| crystal | symmetry | functional | formation enthalpy [eV/atom] |
|---|---|---|---|
| Pt$_{5}$Ir | Cmmm | r2SCAN | 0.06 |